Computed values

hexagonal Tb$_3$WO$_9$B (space group No. 173), zirconium replacing terbium (Zr$_{\mathrm{Tb}}$) | r2SCAN with HSE06 band edges (remark: further charges may be stable) | unpaired electron count excluding 4f shells at charge +1: 0.00 | unpaired electron count excluding 4f shells at charge 0: 1